Simulation summary

Crystal	System	Functional	Remark	Depth of the valence band maximum below the vacuum level of the face near the dopants [eV]	Ionisation energy of the far face [eV]	Electron affinity of the surface near the dopants [eV]	Electron affinity (EA) at the face farther from the dopants [eV]	Calculated band-gap energy (counting any surface states) [eV]
unsupported ultrathin film of alpha-phase Al2O3 (corundum, R-3c) consisting of 7 cation layers parallel to (0001)	indexed on a 4.8 × 4.8 × 13.0 Å cell, 2×2 cell, bare, doped with 2 Ca for Al and 1 O vacancy per 78 Å² cell, dopants in the outermost cation layer	one-shot HSE06 on r2SCAN+rVV10 orbitals and geometries	not checked against measurements; the k-mesh can miss a band edge	7.24	6.04	2.35	1.16	4.89